First-principles data

Crystal, Space group, Case, Method, Remark, Result, experiment
HfZrS2Se2, P3m1, +2.4% biaxial strain in the (0001) plane, PET-MAD-S 1.6+D3(BJ) (machine-learned potential), -, strain energy per atom 11.67 meV per atom; direction-averaged in-plane stress σip (positive for tension) 3.237 GPa, -
delta′-dititanium nitride, -, -, revTPSS, -, calculated band gap 0.00 eV, -
hawleyite (cadmium sulphide), -, -, RPBE+D3, -, direction-averaged hole mass mh (harmonic mean) 0.325 m_0, CdS (phase not stated): hole mass = 0.8 m_e (weighted average)
monoclinic Pt8GeSi7, "Pm, monoclinic", under biaxial strain of +1.5% in the (100) plane, PBEsol, -, calculated band gap 0.00 eV, -
monoclinic VNbO4, "P21, monoclinic", -, PBEsol, -, minimum distance from Nb to its nearest neighbors 1.983 Å; largest Nb–ligand distance in the first coordination shell 1.996 Å, -
ZnSnPSb, I212121, -, r²SCAN, doubtful: the gap is so narrow that the bands may be crossed or inverted, calculated band gap 0.14 eV, -
orthorhombic SiGe, "I212121, orthorhombic", -, GFN1-xTB (tight binding), -, calculated band gap 0.15 eV, "Si0.5Ge0.5 (alloy, amorphous): optical gap = 1.43 eV (film, hydrogenated a-Si,Ge:H, about 50 at.% Ge, magnetron sputtered, Tauc plot)"
tetragonal Ti6GaAlC2, "P4/mmm, tetragonal", -, PBEsol, -, lowest ω_opt(Γ) (< 0 if imaginary) 150.1 cm⁻¹, -
orthorhombic PZT 50/50, "Pmm2, orthorhombic", initial symmetry Pmm2, SevenNet-l3i5+D3(BJ) (machine-learned potential), -, lowest ω_opt(Γ) (< 0 if imaginary) -48.27 cm⁻¹, -
tetragonal cadmium tin arsenide, "P-4m2, tetragonal", -, r²SCAN, -, ΘD (elastic) 229.6 K, CdSnAs2 (I-42d): Debye temperature = 234 K (from lattice thermal conductivity and specific heat near 4 K)
aluminum nitride, -, "uniaxial [1-100] strain of +1%, laterally clamped", GW (G₀W₀@PBE), -, calculated band gap 5.52 eV, "unstrained AlN (2H, P63mc): band gap = 6.2 eV (direct)"
tetragonal HfV2H4, "I41/a, tetragonal", under biaxial strain of -2% in the (100) plane, PBE, -, volume per atom 8.0 A^3/atom, -
orthorhombic Ce2ZrO6, "Immm, orthorhombic", -, PBE, -, εs 64.0, -
SiC, P-6m2, -, GFN1-xTB (tight binding), -, Hill shear modulus 34.85 GPa; polycrystalline Young's modulus (Hill) 91.14 GPa; second-order elastic constant C11 426.9 GPa; second-order elastic constant C12 191.9 GPa; second-order elastic constant C13 4.26 GPa, "SiC (phase not stated): Young's modulus = 470 GPa (platelets); SiC (α, P63mc): shear modulus = 197 GPa"
hexagonal CaNi5, "P6/mmm, hexagonal", fixed CaZn5 cell, LAK, -, calculated band gap 0.00 eV, -
monoclinic CuSn3, "C2/m, monoclinic", -, r²SCAN, doubtful: it includes the strain energy of another functional's geometry, ΔEf 0.22 eV atom⁻¹, -
orthorhombic Na3VAs2Cl2, "Fmm2, orthorhombic", under an applied pressure of 2 GPa, SCAN, -, CBM effective mass 0.98 m_0, -
tetragonal Ga2AlAs3, "P-4m2, tetragonal", under biaxial strain of +4.5% in the (110) plane, GFN1-xTB (tight binding), -, strain energy per atom 20.46 meV per atom; direction-averaged in-plane stress σip (positive for tension) 2.962 GPa, -
triclinic Hg2SSe, "P1, triclinic", -, Stillinger-Weber (force field), -, volume per atom 26.6 A^3/atom, -
tetragonal CoNiIn2, "P4/mmm, tetragonal", "biaxially strained by +2% in the (100) plane, cell otherwise fixed", WC, -, calculated band gap 0.00 eV, -
orthorhombic Mo2GeSi3, "Amm2, orthorhombic", fixed Ta2GeSi3 cell, PBE, -, DOS within ~0.2 eV of EF 0.155 states/eV per atom, -
Mn2PBr, Cm, "+2% uniaxial strain along [100], other dimensions held", r²SCAN, -, total magnetic moment per atom 0.00 μB per atom, -
Rh2O3(III)-type indium(III) oxide, -, "+1.5% shear, axes [100] and [001]", r²SCAN, -, average nearest-neighbor distance 2.128 Å; minimum distance from O to its nearest neighbors 2.107 Å; largest O–ligand distance in the first coordination shell 2.288 Å, -
trigonal Mo3TaS6Se2, "P3m1, trigonal", under biaxial strain of -4.5% in the (0001) plane, GFN1-xTB (tight binding), doubtful: it relaxed to a cell whose proportions differ from the given one's by over 8%, DOS within ~0.4 eV of EF 0.224 states/eV per atom; strain energy per atom 45.00 meV per atom; direction-averaged in-plane stress σip (positive for tension) -9.650 GPa, -